Calculated properties

crystal  case  method  remark  thermochemical threshold energy at 0 K [eV]
gas-phase dissociative electron attachment e⁻ + BMe2(tBu) → BMe(tBu) + CH3⁻  -  r2SCAN-D4//ωB97X-D3(BJ)  not checked against measurements  4.19
gas-phase dissociative electron attachment e⁻ + MnCp(CO)(PF3) → MnCp(PF3)⁻ + CO  -  ωB97M-V//ωB97X-D3(BJ)  not checked against measurements; a ground state's spin is unsure; spin-contaminated  0.18
gas-phase dissociative ionization e⁻ + WF₆(thf) → WF₆⁺ + THF + 2 e⁻  thf: tetrahydrofuran  ωB97M-V//ωB97X-D3(BJ)  not checked against measurements  14.07
gas-phase dissociative ionization e⁻ + SiF3(iPr-amd) → SiF3 + iPr-amd⁺ (rearranged) + 2 e⁻  iPr-amd: N,N'-diisopropylacetamidinato  PBE0-D3(BJ)//ωB97X-D3(BJ)  not checked against measurements  10.22
gas-phase ion-pair formation e⁻ + MoCl3(OEt) → MoCl2(OEt)⁺ + Cl⁻ + e⁻  -  CCSD(T)//ωB97X-D3(BJ)  not checked against measurements  7.65
gas-phase dissociative ionization e⁻ + CoCp(thf) → Co(thf) + Cp⁺ + 2 e⁻  thf: tetrahydrofuran  B2GP-PLYP-D3(BJ)//ωB97X-D3(BJ)  not checked against measurements  11.91
the gas-phase dissociative electron attachment e⁻ + P(NEt2)2(OH) → P(NEt2)2⁻ + OH  -  B2GP-PLYP-D3(BJ)//ωB97X-D3(BJ)  not checked against measurements  3.56
Cl-loss channel forming Mg(NiPr₂)⁻ in DEA to gaseous MgCl(NiPr₂)  -  ωB97M-V//ωB97X-D3(BJ)  not checked against measurements  3.97
gas-phase DEA to SnH₃(hmds) forming SnH₃ + hmds⁻  hmds: bis(trimethylsilyl)amido  ωB97M-V//ωB97X-D3(BJ)  not checked against measurements  0.81
gas-phase dissociative electron attachment e⁻ + SbMe2(NHtBu) → SbMe2⁻ + NHtBu  -  PBE0-D3(BJ)//ωB97X-D3(BJ)  not checked against measurements  1.67
gas-phase ion-pair formation e⁻ + Ir(NMe2) → Ir⁻ + NMe2⁺ (rearranged) + e⁻  -  PBE0-D3(BJ)//ωB97X-D3(BJ)  not checked against measurements  7.20
the gas-phase dissociative ionization e⁻ + Mg(OH)(hfac) → Mg(hfac)⁺ + OH + 2 e⁻  hfac: hexafluoroacetylacetonato  B2GP-PLYP-D3(BJ)//ωB97X-D3(BJ)  not checked against measurements  11.58
the gas-phase dissociative ionization e⁻ + MnCp(C2H4)(CO)2 → MnCp(CO)2⁺ + C2H4 + 2 e⁻  -  B2GP-PLYP-D3(BJ)//ωB97X-D3(BJ)  not checked against measurements; the double hybrid and the other functionals disagree; a ground state's spin is unsure  9.30
gas-phase dissociative ionization e⁻ + Ti(SiH3)(NMe2)3 → Ti(SiH3)(NMe2)2⁺ (rearranged) + NMe2 + 2 e⁻  -  PBE0-D3(BJ)//ωB97X-D3(BJ)  not checked against measurements; a ground state's spin is unsure  9.56
gas-phase dissociative electron attachment e⁻ + Fe(chd)(CO)3 → Fe(chd)(CO)2⁻ + CO  chd: 1,3-cyclohexadiene  r2SCAN-D4//ωB97X-D3(BJ)  not checked against measurements; the double hybrid and the other functionals disagree  0.41
gas-phase DEA channel SbCl₃(py) + e⁻ → Cl⁻ + SbCl₂(py)  py: pyridine  r2SCAN-D4//ωB97X-D3(BJ)  not checked against measurements  -0.08
gas-phase dissociative ionization e⁻ + AlCl2(iPr-amd) → AlCl(iPr-amd) + Cl⁺ + 2 e⁻  iPr-amd: N,N'-diisopropylacetamidinato  r2SCAN-D4//ωB97X-D3(BJ)  not checked against measurements  18.32
gas-phase dissociative ionization e⁻ + PdF(acac) → Pd(acac)⁺ + F + 2 e⁻  acac: acetylacetonato  PBE0-D3(BJ)//ωB97X-D3(BJ)  not checked against measurements  10.93
gas-phase ion-pair formation e⁻ + Ti(NMe2)3(OSiH3) → Ti(NMe2)3⁺ + SiH3O⁻ + e⁻  -  r2SCAN-D4//ωB97X-D3(BJ)  not checked against measurements  7.69
gas-phase dissociative electron attachment e⁻ + Cu(acac)(NH3) → Cu(NH3)⁻ (as loosely held pieces) + acac  acac: acetylacetonato  r2SCAN-D4//ωB97X-D3(BJ)  not checked against measurements  3.29
gas-phase dissociative electron attachment e⁻ + Ru(CO)(tBu-dad) → Ru(tBu-dad)⁻ + CO  tBu-dad: 1,4-di-tert-butyl-1,4-diazabutadiene  B2GP-PLYP-D3(BJ)//ωB97X-D3(BJ)  not checked against measurements; a ground state's spin is unsure  2.27
polar dissociation channel e⁻ + MoCl₅(THF)(g) → MoCl₄(THF)⁺(g) + Cl⁻(g) + e⁻  thf: tetrahydrofuran  ωB97M-V//ωB97X-D3(BJ)  not checked against measurements  6.22
the gas-phase ion-pair formation e⁻ + SnMe3(iPr) → SnMe3⁻ + iPr⁺ + e⁻  -  CCSD(T)//ωB97X-D3(BJ)  not checked against measurements  8.53
gas-phase dissociative electron attachment e⁻ + TeMe(NEt2) → Te(NEt2) + CH3⁻  -  PBE0-D3(BJ)//ωB97X-D3(BJ)  not checked against measurements  2.09